When CaO6SrZr2 (Imm2) is calculated with SevenNet-l3i5 (machine-learned potential), the average volume per atom is 14.0 Å^3/atom.
We ran MACE-MPA-0 (machine-learned potential) on Mg2Ni (I4/mcm) and found that its lowest zone-center optical phonon frequency (negative if imaginary) is 50.84 cm^-1.
When tungsten dinitride (P6_3/mmc) (+1.2% uniaxial strain parallel to [0001]) is calculated with DFT-PBE, the lowest zone-center optical phonon frequency (negative if imaginary) is 121.4 cm^-1, the mean high-frequency relative permittivity is 14.21 and the long-wavelength index of refraction (isotropic average) is 3.770.
When Cd2Sn2S3Te (P3m1) is calculated with PBE+D3(BJ), the electronic density of states near the Fermi level (within about 0.2 eV) is 0.065 states/eV per atom.
We ran DFT-r2SCAN on HfPbO4 (Cmmm) and found that its theoretical minimum direct band gap is 1.193 eV.
When CuO4Rh2 (Fd-3m) (+1.5% uniaxial strain parallel to [110]) is calculated with AM05 (remark: doubtful), the electronic density of states near the Fermi level (within about 0.4 eV) is 0.653 states/eV per atom and the spin polarisation near the Fermi level is -16.84 %.
When Sc2InN3 (P-3m1) is calculated with WC, the effective mass of electrons is 0.51 m0.
When Sr2ZrNbO6 (P4/mmm) (at 6 GPa) is calculated with DFT-PBEsol, the volumetric strain is -3.152 %.
We ran PBE+D2 on C2SiTi (P3m1) ((0001) biaxial strain, ε = -0.75%) and found that its average volume per atom is 11.6 Å^3/atom.
When CFe4SnTi2 (P4/mmm) ((100) biaxial strain, ε = -3.6%) is calculated with DFT (LDA), the cell parameter along the c axis is 5.529 Å, the crystal density is 8.726 g/cm3, the avg. NN distance rNN is 2.310 Å, the shortest center-to-vertex distance in the Fe coordination polyhedron is 2.263 Å, the distance from Fe to its farthest first-shell neighbor is 2.786 Å and the strain perpendicular to the (100) plane is 3.641 %.
We ran revPBE on CaO7Sr2Ti2 (I4mm) ((100) biaxial strain, ε = +0.75%) and found that its harmonic mean of the directional hole effective masses is 1.394 m0.
We ran DFT-PBE on Cu12GeSiSn2 (Fmm2) ((010) biaxial strain, ε = -3%) and found that its average volume per atom is 13.4 Å^3/atom.
We ran PET-OMAD-S (machine-learned potential) on Al4NAs3 (Cmmm) and found that its E_f is -0.19 eV per atom.
We ran HSE06@PBE on SSeZn2 (P3m1) and found that its theoretical minimum direct band gap is 2.522 eV.
We ran DFT-PBEsol on AgAlH4 (I4_1/a) (constrained to the NaAlH4 lattice) (remark: without LO-TO splitting) and found that its highest phonon wavenumber at q = 0 (without LO–TO splitting) is 1484 cm^-1.
When Co4Fe2MnNi5 (Pmm2) ((001) biaxial strain, ε = -0.8%) is calculated with MACE-MPA-0 (machine-learned potential), the strain energy per atom is 1.008 meV per atom and the average in-plane stress (tensile positive) is -1.841 GPa.